Calculated properties

Task: estimate the PBEsol result for Y5LaN6 (C2/m).
Answer: lowest Γ-point phonon frequency excluding acoustic modes (imaginary reported as negative) -106.5 1/cm

Task: estimate the PET-OMAD-S (machine-learned potential) result for LiRhS2 (P-3m1).
Answer: lowest Γ-point phonon frequency excluding acoustic modes (imaginary reported as negative) 186.6 1/cm

Task: estimate the r2SCAN result for ordered MgHf0.5Ti0.5O3 (R3) (uniaxial strain ε = -1.5% along [0001]).
Answer: lowest Γ-point phonon frequency excluding acoustic modes (imaginary reported as negative) 195.3 1/cm, mean clamped-ion dielectric constant 4.349, isotropically averaged refractive index n(λ → ∞) 2.086 and Δn (ne − no) -0.061

Task: estimate the PBEsol result for TiZrGe (I4/mmm).
Answer: lowest Γ-point phonon frequency excluding acoustic modes (imaginary reported as negative) 105.0 1/cm

Q: What does HSE06 give for NaLi3B2F10 (C2/m) (+1% biaxial strain in the (001) plane)?
A: The lowest Γ-point phonon frequency excluding acoustic modes (imaginary reported as negative) is -80.79 1/cm.

Task: estimate the LDA result for ZnIn2SnN4 (I-4).
Answer: lowest Γ-point phonon frequency excluding acoustic modes (imaginary reported as negative) 128.9 1/cm

Q: What does rev-vdW-DF2 give for InGeTe2 (R-3m) (biaxial ε∥ = +3%, (0001) plane)?
A: The lowest Γ-point phonon frequency excluding acoustic modes (imaginary reported as negative) is 14.56 1/cm.

Task: estimate the EAM (force field) result for Ti4Fe (I4/m).
Answer: lowest Γ-point phonon frequency excluding acoustic modes (imaginary reported as negative) 140.1 1/cm

Task: estimate the PET-MAD-S 1.6+D3(BJ) (machine-learned potential) result for CdSiN2 (I-42d) (under biaxial strain of +2.4% in the (001) plane, other dimensions fixed).
Answer: lowest Γ-point phonon frequency excluding acoustic modes (imaginary reported as negative) 120.1 1/cm

Q: What does optPBE-vdW give for CaInSCl (R3m)?
A: The lowest Γ-point phonon frequency excluding acoustic modes (imaginary reported as negative) is 57.73 1/cm.

Task: estimate the PET-MAD-S 1.6 (machine-learned potential) result for Cs2MgGeCl6 (Fm-3m) (lattice fixed to that of Cs2CdGeCl6).
Answer: lowest Γ-point phonon frequency excluding acoustic modes (imaginary reported as negative) 37.18 1/cm

Task: estimate the LDA+SOC result for beta-tin (I41/amd) (uniaxial strain ε = -0.5% along [001]).
Answer: lowest Γ-point phonon frequency excluding acoustic modes (imaginary reported as negative) 45.51 1/cm

Q: What does r²SCAN+D3(BJ) give for aluminum monotelluride (AlTe) (R-3m) (initial structure: R-3m)?
A: The lowest Γ-point phonon frequency excluding acoustic modes (imaginary reported as negative) is 51.81 1/cm, the Tr(κL)/3 at room temperature is 11.94 W/m-K, the in-plane (⊥ c) lattice thermal conductivity at room temperature is 17.18 W/m-K and the isotropic average of the lattice thermal conductivity tensor at room temperature in the absence of isotopic disorder is 12.88 W/m-K.

Q: What does r2SCAN give for TiAuZnSi (Pmmm)?
A: The lowest Γ-point phonon frequency excluding acoustic modes (imaginary reported as negative) is 81.69 1/cm.

Q: What does r2SCAN give for RuAl2 (I4/mmm) (uniaxial strain ε = -2.25% along [110])?
A: The lowest Γ-point phonon frequency excluding acoustic modes (imaginary reported as negative) is 259.9 1/cm.

Task: estimate the PBEsol result for AgTl2AlF6 (Fm-3m).
Answer: lowest Γ-point phonon frequency excluding acoustic modes (imaginary reported as negative) -27.29 1/cm

Q: What does HSE06 give for ordered BeS0.5Se0.5 (P-4m2)?
A: The lowest Γ-point phonon frequency excluding acoustic modes (imaginary reported as negative) is 193.8 1/cm.

Task: estimate the r2SCAN result for Y2ScRh3Ni3In3 (Imm2) (under biaxial strain of +1% in the (010) plane, other dimensions fixed).
Answer: lowest Γ-point phonon frequency excluding acoustic modes (imaginary reported as negative) 52.93 1/cm

Task: estimate the HSE06 result for SrPtO3 (Imma) (biaxial ε∥ = -1%, (100) plane).
Answer: lowest Γ-point phonon frequency excluding acoustic modes (imaginary reported as negative) 88.16 1/cm

Task: estimate the PET-OMat-S (machine-learned potential) result for Ti3Co2Ag3 (P-62m) (lattice fixed to that of Ti3Co2Cu3).
Answer: lowest Γ-point phonon frequency excluding acoustic modes (imaginary reported as negative) 80.41 1/cm

Q: What does HSE06 give for TiPH (F-43m)?
A: The lowest Γ-point phonon frequency excluding acoustic modes (imaginary reported as negative) is -548.7 1/cm.

Task: estimate the r²SCAN+D3(BJ)-ATM result for MgIn2GeN4 (I-42m).
Answer: lowest Γ-point phonon frequency excluding acoustic modes (imaginary reported as negative) 143.3 1/cm

Q: What does PET-OMat-S (machine-learned potential) give for Zn2As2O7 (C2/m)?
A: The lowest Γ-point phonon frequency excluding acoustic modes (imaginary reported as negative) is -77.81 1/cm.

Q: What does PBEsol give for CsH2N (P1)?
A: The lowest Γ-point phonon frequency excluding acoustic modes (imaginary reported as negative) is 122.9 1/cm, the mean clamped-ion dielectric constant is 2.897 and the isotropically averaged refractive index n(λ → ∞) is 1.702.